Calculated properties

r²SCAN+rVV10 gives AgLuSe2 (silver lutetium selenide) in P3m1 a total magnetic moment per atom of 0.0 Bohr magnetons per atom.